Simulation summary

1. PbSn$_4$Se$_5$ (lead tin selenide) (No. 139), (110) face, 9.0 Å thick layer: SevenNet-l3i5 (machine-learned potential) surface energy 0.20 J/m²
2. fluorite-type cobalt disilicide (No. 225), (111) face, 15.5 Å thick layer: vdW-DF (remark: doubtful: it includes the strain energy of another functional's geometry) surface energy 1.34 J/m²
3. ordered In$_{0.5}$Ga$_{0.5}$S$_{0.5}$Te$_{0.5}$ (No. 31), (100) face, 8.2 Å thick layer: DFT-LDA (remark: doubtful: it includes the strain energy of another functional's geometry) surface energy 0.32 J/m²
4. MoN (P63/mmc), (10-10) surface, 12.3 Å film: DFT (PBEsol) surface energy 2.32 J/m²
5. LaCoAl4 (Pmma), (001) surface, 13.8 Å film: DFT-LDA (remark: doubtful: it includes the strain energy of another functional's geometry) surface energy 1.31 J/m²
6. HfTaSi$_2$ (hafnium tantalum silicide) (No. 166), (11$\bar{2}$0) face, 7.3 Å thick layer: DFT (PBEsol) surface energy 2.02 J/m²
7. Ni-Mn-Fe compound Ni$_2$MnFe (No. 123), (110) face, 5.6 Å thick layer: MEAM (force field) surface energy 1.94 J/m²
8. sudburyite (palladium antimonide) (No. 194), (11$\bar{2}$0) face, 6.1 Å thick layer: DFT (PBEsol) surface energy 0.98 J/m²